DFT results

ωB97X-D3(BJ) gives gaseous NHiPr⁻ (singlet, anion of: isopropylaminyl radical) a shortest C-H bond length of 1.094 Å, a longest C-H bond length of 1.129 Å, a shortest C-C bond length of 1.534 Å, a longest C-C bond length of 1.549 Å, a C-N bond length of 1.426 Å and a N-H bond length of 1.023 Å.
r2SCAN-D4//ωB97X-D3(BJ) gives the gas-phase dissociative ionization e⁻ + MgH(NHMe) → MgH⁺ + NHMe + 2 e⁻ (remark: not checked against measurements) a thermochemical threshold energy at 0 K of 10.01 eV.